Calculated properties

| Compound | Space group | System | Method | Remark | Energy of substitution [eV] |
|---|---|---|---|---|---|
| Sr-Pd-Zn compound Sr2PdZn5 | #11 | Zn-site Ni (Ni_Zn) (3-fold site), on 1 of 20 sublattice sites | optPBE-vdW | doubtful: it includes the strain energy of another functional's geometry | 0.55 |
| Bi2Se3O10 | C2/c | Sb substituting for Se (3-fold site), 1 in 6 | r2SCAN+D3(BJ)-ATM | - | -0.43 |
| lakargiite (CaO3Zr) | - | O-site C (C_O) (3-fold site), on 1 of 24 sublattice sites | r2SCAN+rVV10 | - | 9.27 |
| potassium lithium chromium fluoride K2LiCrF6 | #225 | Cr-site Zn (Zn_Cr), on 1 of 4 sublattice sites | PBEsol | - | 2.08 |
| BaPtGe3 | I4mm | Fe substituting for Pt, 1 in 5 | PET-OMat-S (machine-learned potential) | - | 1.84 |
| BrCs2I5Ta | #107 | Br-site Se (Se_Br), on 1 of 4 sublattice sites | r²SCAN | - | 0.18 |
| MoSTe | #186 | S-site N (N_S), on 1 of 8 sublattice sites | MACE-MPA-0+D3(BJ) (machine-learned potential) | - | 2.10 |
| HfK2O6Te | #225 | Hf-site Nb (Nb_Hf), on 1 of 4 sublattice sites | PET-MAD-S 1.6 (machine-learned potential) | - | 2.27 |
| zirconium molybdenum vanadium sulfide ZrMo2VS8 | #25 | S-site Te (Te_S) (next to 2 Mo and 1 V), on 1 of 16 sublattice sites | MS-B86bl | doubtful: it includes the strain energy of another functional's geometry | 0.48 |
| lanthanum yttrium indium telluride LaY2In3Te6 | #12 | Te-site Bi (Bi_Te) (site 2 of 2), on 1 of 18 sublattice sites | PBEsol | - | 1.37 |
| GeSc2Se4 | #160 | Se-site As (As_Se) (site 1 of 4), on 1 of 16 sublattice sites | LDA | doubtful: it includes the strain energy of another functional's geometry | 0.98 |
| 1T-NbS2 | - | Nb-site Ru (Ru_Nb), on 1 of 9 sublattice sites | r2SCAN+D3(BJ) | - | 1.74 |
| hexagonal B2Mg | - | Mg-site Cr (Cr_Mg), on 1 of 8 sublattice sites | AM05 | doubtful: it includes the strain energy of another functional's geometry | -0.44 |
| Cu2ZnGeTe4 | I-42m | Co substituting for Cu, 1 in 8 | LDA | doubtful: it includes the strain energy of another functional's geometry | 1.25 |
| Bi3InSe6 | Cm | Ti substituting for Bi (site 2 of 3), 1 in 9 | SCAN+rVV10 | doubtful: it includes the strain energy of another functional's geometry | -2.05 |
| hafnium antimonide HfSb | #198 | Hf-site Ti (Ti_Hf), on 1 of 16 sublattice sites | PBEsol | - | 0.21 |
| indium aluminum sulfide InAlS2 | #46 | Al-site Sn (Sn_Al), on 1 of 8 sublattice sites | SG4 | doubtful: it includes the strain energy of another functional's geometry | 2.54 |
| Ru-Rh-Zn-Sn compound RuRhZnSn | #216 | Zn-site Ag (Ag_Zn), on 1 of 8 sublattice sites | PBEsol | - | 1.29 |
| cubic Laves phase Cr2Nb | - | Cr-site Na (Na_Cr), on 1 of 16 sublattice sites | vdW-DF2 | - | 3.63 |
| Be-Zr compound Be17Zr2 | #166 | Zr-site Y (Y_Zr), on 1 of 4 sublattice sites | optB88-vdW | doubtful: it includes the strain energy of another functional's geometry | 0.84 |
| cesium lithium bromide Cs2Li3Br5 | #12 | Br-site Te (Te_Br) (4-fold site), on 1 of 15 sublattice sites | PET-OMat-S+D3(BJ) (machine-learned potential) | - | 3.23 |
| L12 InPt3 | - | In-site Fe (Fe_In), on 1 of 8 sublattice sites | PBEsol | - | 0.88 |
| C4Hf5N2Zr | #156 | C-site Cl (Cl_C) (site 1 of 4), on 1 of 16 sublattice sites | vdW-DF2 | doubtful: it includes the strain energy of another functional's geometry | 3.47 |
| La6CoTe2 | P31m | Y substituting for La (13-fold site), 1 in 18 | HSE06 | doubtful: the cells may differ in a second way, such as a distortion that only some of them made, so their differences needn't come from the stated change | 0.27 |